DFT results

HSE06 predicts that HgAu$_{2}$As$_{2}$ in Cmcm, orthorhombic has a calculated least direct gap of 0.60 eV. r2SCAN gives Nb$_{5}$Mg$_{3}$Ca in P4/nmm, tetragonal a formation energy of 0.01 eV/atom. r²SCAN+rVV10 gives Y$_{3}$S$_{5}$ in P6$_{3}$/mmc, hexagonal a volume of 25.4 Å³/atom. r²SCAN+U predicts that BaNi4O8 in P-3m1 has a formation energy of -1.22 eV/atom. r²SCAN+U gives AuMnF$_{3}$ in P1, triclinic (remark: the magnetic order is undecided) a magnetic moment of 0.70 μB/atom. r²SCAN+rVV10 gives ReGaI$_{6}$ in P$\bar{1}$, triclinic a calculated band gap of 0.70 eV. r²SCAN+rVV10 gives Bi$_{4}$Al$_{4}$Sc in Pm, monoclinic a formation energy of -0.15 eV/atom. MS2 gives Pt$_{6}$HfSc in R$\bar{3}$m, rhombohedral a volume of 15.6 Å³/atom. r²SCAN+U gives FeMoO4 in I41md a bulk modulus of 203 GPa. r²SCAN+rVV10 predicts that YLaSiS$_{5}$ in P4/nmm, tetragonal has a magnetic moment of 0.00 μB/atom. r2SCAN predicts that Al$_{2}$PdBaO$_{5}$ in C222$_{1}$, orthorhombic has a magnetic moment of 0.00 μB/atom. r²SCAN+rVV10 gives MgSrTe$_{2}$ in P$\bar{3}$m1, trigonal a volume of 31.3 Å³/atom.